Computed values

At the SevenNet-l3i5 (machine-learned potential) level, a tetragonal Co4ZrGe6(001) slab (space group No. 121) (4.3 Å thick film) shows a surface energy of 1.1 J/m².